DFT results

We ran DFT (LDA) on a 2D form of SnBiSbS<sub>4</sub> (two layers, parallel, S over Sb) and found that its interlayer binding energy of the bilayer is 0.238 J m-2.
When a 2D form of SbBiSeTe<sub>2</sub> (two layers, parallel, Te over Te) is calculated with r²SCAN+rVV10, the interlayer binding energy of the bilayer is 0.173 J m-2.
When a 2D form of PtS<sub>2</sub> (two layers, parallel, S over S) is calculated with PBE+D3(BJ), the interlayer binding energy of the bilayer is 0.268 J m-2.
When a 2D form of PtSe<sub>2</sub> (two layers, parallel, Se over Se) is calculated with PBE+D3(BJ), the interlayer binding energy of the bilayer is 0.295 J m-2.